DFT results

Within AM05, a N_O center (site 2 of 6) in NbTiLaO6 [C2, no. 5] (1 out of 24) (remark: doubtful: it includes the strain energy of another functional's geometry) is found to have an energy of substitution of 5.28 eV.